ScSb, (001) film, about 12 Å thick by PW91 → work function φ 4.34 eV